polar orthorhombic (Pca21) Hf0.5Zr0.5O2 with In on 12.5% of the cation sites and compensating vacancies on 3.12% of the O sites, stress-free, one quasi-random Hf14Zr14In4O62 cell, single domain, axis 1 the long one and 3 along the polarization as counted from fluorite by PBEsol (remark: not checked against measurements; functionals disagree widely) -> e33 -0.57 C m⁻²
polar orthorhombic (Pca2_1) Hf0.5Zr0.5O2, Y on 6.25% of cation sites, compensating O vacancies on 1.56% of O sites, uncompensated O vacancies on 1.56% of O sites, stress-free, one Hf15Zr15Y2O62 SQS, monodomain, 1 = long axis, 3 = polarization direction with fluorite as the nonpolar reference by HSE06 (remark: not checked against measurements) -> e33 -1.29 C m⁻², e31 -1.55 C m⁻², e32 -1.44 C m⁻², e15 -0.28 C m⁻², e24 0.50 C m⁻²
wurtzite ZnS alloyed with Ca at 16.7% of the cation sites, zero stress, one Zn40Ca8S48 special quasirandom structure (SQS), single-domain by LDA (remark: not checked against measurements; functionals disagree widely) -> e33 0.90 C m⁻²
wurtzite AlN with Sc on 25% of the cation sites, (0001) film at -2% biaxial strain, one quasi-random Al36Sc12N48 cell, single domain by r2SCAN+rVV10 (remark: not checked against measurements) -> e33 1.66 C m⁻², e31 -0.77 C m⁻², e15 -0.42 C m⁻², e31,f -1.51 C m⁻²
wurtzite AlN with Mg on 8.33% of the cation sites and Sn on 8.33% of the cation sites, stress-free, one quasi-random Al40Mg4Sn4N48 cell, single domain by r2SCAN (remark: not checked against measurements) -> e33 1.59 C m⁻², e31 -0.62 C m⁻², e15 -0.34 C m⁻², e31,f -1.11 C m⁻²
wurtzite GaN alloyed with Sc at 25% of the cation sites, zero stress, one Ga36Sc12N48 special quasirandom structure (SQS), single-domain by LDA (remark: not checked against measurements) -> e33 1.58 C m⁻², e31 -0.56 C m⁻², e15 -0.29 C m⁻², e31,f -1.29 C m⁻²
AlN (wurtzite), Mg content 8.33% and Zr content 8.33% of cation sites, (0001)-oriented film at +1% biaxial strain, single Al40Mg4Zr4N48 special quasirandom structure, monodomain by r2SCAN (remark: not checked against measurements) -> e33 2.10 C m⁻², e31 -0.59 C m⁻², e15 -0.24 C m⁻², e31,f -1.43 C m⁻²
GaN (wurtzite), Zn content 16.7% and Si content 16.7% of cation sites, zero stress, one Ga32Zn8Si8N48 special quasirandom structure (SQS), single-domain by r2SCAN (remark: not checked against measurements) -> e33 0.67 C m⁻², e31 -0.38 C m⁻², e15 -0.27 C m⁻², e31,f -0.55 C m⁻²
ZrO2 (Pca2₁), ε_biax = +2%, (001) film, monodomain, axes: 1 long, 3 along P (P = 0 in fluorite) by r2SCAN+rVV10 (remark: not checked against measurements) -> e33 -2.28 C m⁻², e31 -2.99 C m⁻², e32 -2.20 C m⁻², e15 -0.54 C m⁻², e24 0.58 C m⁻²
Ce-doped polar orthorhombic HfO2 (Pca2₁) with Ce on 6.25% of cation sites, coherently strained (111) film, +3% biaxial, disorder represented by one Hf30Ce2O64 quasirandom cell, single ferroelectric domain, 1-axis long, 3-axis parallel to the fluorite-referenced polarization by LDA (remark: not checked against measurements; functionals disagree widely) -> e33 -1.58 C m⁻²
wurtzite AlN with Mg on 2.08% of the cation sites and O on 2.08% of the anion sites, stress-free, one quasi-random Al47MgN47O cell, single domain by r2SCAN (remark: not checked against measurements) -> e33 1.48 C m⁻², e31 -0.58 C m⁻², e15 -0.30 C m⁻², e31,f -1.00 C m⁻²
Pca2₁ ZrO2 with Y on 3.12% and Ta on 3.12% of the cation sites, stress-free, one Zr30YTaO64 SQS, monodomain, 1 = long axis, 3 = polarization direction with fluorite as the nonpolar reference by PBEsol (remark: not checked against measurements) -> e33 -1.58 C m⁻², e31 -1.65 C m⁻², e32 -1.78 C m⁻², e15 -0.26 C m⁻², e24 0.79 C m⁻²
La-doped polar orthorhombic Hf0.5Zr0.5O2 (Pca2₁) with La on 6.25% of cation sites and charge-compensating vacancies on 1.56% of O sites, coherently strained (001) film, -3% biaxial, disorder represented by one Hf15Zr15La2O63 quasirandom cell, single ferroelectric domain, 1-axis long, 3-axis parallel to the fluorite-referenced polarization by LDA (remark: not checked against measurements; functionals disagree widely) -> e33 -0.77 C m⁻²
La-doped polar orthorhombic ZrO2 (Pca2₁) with La on 6.25% of cation sites and charge-compensating vacancies on 1.56% of O sites, stress-free, one Zr30La2O63 SQS, monodomain, 1 = long axis, 3 = polarization direction with fluorite as the nonpolar reference by LDA (remark: not checked against measurements) -> e33 -1.83 C m⁻², e31 -1.10 C m⁻², e32 -1.72 C m⁻², e15 -0.17 C m⁻², e24 0.74 C m⁻²
Nd-doped polar orthorhombic ZrO2 (Pca2₁) with Nd on 12.5% of cation sites and charge-compensating vacancies on 3.12% of O sites, stress-free, one Zr28Nd4O62 SQS, monodomain, 1 = long axis, 3 = polarization direction with fluorite as the nonpolar reference by PBEsol (remark: not checked against measurements; the polar phase is strongly distorted) -> e33 0.20 C m⁻², e31 0.35 C m⁻², e32 -0.47 C m⁻², e15 0.26 C m⁻², e24 0.96 C m⁻²
wurtzite Al0.75Sc0.25N with zirconium substituted on 6.25% of cation sites and a compensating cation-vacancy concentration of 2.08% of cation sites, (0001)-oriented film at +1% biaxial strain, single Al32Sc12Zr3N48 special quasirandom structure, monodomain by r2SCAN+rVV10 (remark: not checked against measurements) -> e33 2.93 C m⁻², e31 -0.64 C m⁻², e15 -0.15 C m⁻², e31,f -2.47 C m⁻²